Computed values

Calculations on Pt3 W1 (space group I4/mmm) with HSE06 yield a computed band gap of 0.00 eV.

Calculations on Al1 Ga1 Pd1 Ru1 (space group Pmmm) with r2SCAN yield a lattice constant a of 3.077 Å, a lattice constant b of 4.205 Å and a lattice constant c of 4.227 Å.

Calculations on Cu4 Mg5 Rh1 (space group P4/mmm) with N12 yield a density of states within about 0.4 eV of the Fermi level of 0.314 states/eV per atom.

With HSE06, we obtain for the (10-10) face of Cl6 K1 Rb2 Rh1 (space group P-3m1) (film thickness 12.1 Å) a computed band gap of 3.68 eV.

Calculations on a potassium-on-lithium substitution in ferroelectric LN (substitution level 1/8) with r2SCAN yield a lattice constant a of 5.269 Å, a lattice constant c of 13.87 Å, a mean distance from the doped site to its 6 nearest neighbours of 2.522 Å and a change in volume per atom of 5.094 %.

With sX-LDA, we obtain for the (010) face of Cs2 H5 N1 (space group Cm) (film thickness 10.9 Å) an electron affinity of 0.77 eV.

With HSE06, we obtain for the (010) face of CoPS (cobalt phosphosulfide) (space group P21/c) (film thickness 10.7 Å) a computed smallest direct gap of 1.123 eV.

Calculations on the (010) surface of La3Pd2Sn4 (space group C2/m) (7.0 Å film) with vdW-DF-cx (remark: doubtful: it includes the strain energy of another functional's geometry) yield a surface energy of 1.25 J/m2.